According to TASK on r2SCAN geometries, cubic SiC (3C, F-43m) with 3.12% of the silicon atoms replaced by oxygen (1.5×10²¹ cm⁻³) (periodic array of neutral dopants, at the undoped r2SCAN lattice, site symmetry mm2, no spin-orbit coupling) (remark: not checked against measurements) has a calculated mean energy of the second-lowest majority-spin impurity band in the gap (above the valence band edge) of 0.54 eV, a calculated bottom of the second-lowest majority-spin impurity band in the gap (above the valence band edge) of 0.42 eV, a calculated top of the second-lowest majority-spin impurity band in the gap (above the valence band edge) of 0.72 eV, a filling of the second-lowest majority-spin impurity band in the gap of 100 %, a share on O of the second-lowest majority-spin impurity band in the gap of 23 % and a share on O's neighbors of the second-lowest majority-spin impurity band in the gap of 43 %.

According to LAK on r2SCAN geometries, P63mc GaN containing 2.7×10²¹ cm⁻³ of Sn_N substitutional defects (6.25% of N sites) (periodic array of neutral dopants, at the undoped r2SCAN lattice, no spin-orbit coupling) (remark: not checked against measurements) has a calculated mean energy of the second-lowest majority-spin impurity band in the gap (above the valence band edge) of 1.69 eV, a calculated bottom of the second-lowest majority-spin impurity band in the gap (above the valence band edge) of 1.43 eV, a calculated top of the second-lowest majority-spin impurity band in the gap (above the valence band edge) of 2.92 eV, a filling of the second-lowest majority-spin impurity band in the gap of 97 %, a share on Sn of the second-lowest majority-spin impurity band in the gap of 35 % and a share on Sn's neighbors of the second-lowest majority-spin impurity band in the gap of 24 %.

According to TASK on r2SCAN+rVV10 geometries, 2H-MoS2:Br (P63/mmc, [Br] = 3.7×10²⁰ cm⁻³, 1% of S sites) (bulk layered crystal, periodic array of neutral dopants, at the undoped r2SCAN+rVV10 lattice, site symmetry m, no spin-orbit coupling) (remark: not checked against measurements; another form is close in energy, and other methods may prefer it) has a calculated mean energy of the second-lowest majority-spin impurity band in the gap (above the valence band edge) of 1.16 eV, a calculated bottom of the second-lowest majority-spin impurity band in the gap (above the valence band edge) of 1.11 eV, a calculated top of the second-lowest majority-spin impurity band in the gap (above the valence band edge) of 1.22 eV, a filling of the second-lowest majority-spin impurity band in the gap of 0.0 %, a share on Br of the second-lowest majority-spin impurity band in the gap of 5 % and a share on Br's neighbors of the second-lowest majority-spin impurity band in the gap of 46 %.

At the LAK on r2SCAN geometries level, O-doped 3C-SiC (F-43m, 7.6×10²⁰ cm⁻³, 1.56% of Si sites substituted) (periodic array of neutral dopants, at the undoped r2SCAN lattice, site symmetry mm2, no spin-orbit coupling) (remark: not checked against measurements) shows a calculated mean energy of the second-lowest majority-spin impurity band in the gap (above the valence band edge) of 0.60 eV, a calculated bottom of the second-lowest majority-spin impurity band in the gap (above the valence band edge) of 0.54 eV, a calculated top of the second-lowest majority-spin impurity band in the gap (above the valence band edge) of 0.74 eV, a filling of the second-lowest majority-spin impurity band in the gap of 100 %, a share on O of the second-lowest majority-spin impurity band in the gap of 23 % and a share on O's neighbors of the second-lowest majority-spin impurity band in the gap of 44 %.

At the HSE06 on r2SCAN geometries level, diamond (Fd-3m) with Tl on 1.56% of the C sites (2.8×10²¹ cm⁻³) (periodic array of neutral dopants, at the undoped r2SCAN lattice, no spin-orbit coupling) (remark: not checked against measurements; the valence band edge is ill-defined) shows a calculated mean energy of the second-lowest majority-spin impurity band in the gap (above the valence band edge) of 0.91 eV, a calculated bottom of the second-lowest majority-spin impurity band in the gap (above the valence band edge) of 0.73 eV, a calculated top of the second-lowest majority-spin impurity band in the gap (above the valence band edge) of 1.22 eV, a filling of the second-lowest majority-spin impurity band in the gap of 100 %, a share on Tl of the second-lowest majority-spin impurity band in the gap of 25 % and a share on Tl's neighbors of the second-lowest majority-spin impurity band in the gap of 35 %.

At the LAK on r2SCAN geometries level, cubic SiC (3C, F-43m) with 3.12% of the carbon atoms replaced by zinc (1.5×10²¹ cm⁻³) (periodic array of neutral dopants, at the undoped r2SCAN lattice, no spin-orbit coupling) (remark: not checked against measurements; the valence band edge is ill-defined) shows a calculated mean energy of the second-lowest majority-spin impurity band in the gap (above the valence band edge) of 1.30 eV, a calculated bottom of the second-lowest majority-spin impurity band in the gap (above the valence band edge) of 1.18 eV, a calculated top of the second-lowest majority-spin impurity band in the gap (above the valence band edge) of 1.49 eV, a filling of the second-lowest majority-spin impurity band in the gap of 100 %, a share on Zn of the second-lowest majority-spin impurity band in the gap of 28 % and a share on Zn's neighbors of the second-lowest majority-spin impurity band in the gap of 27 %.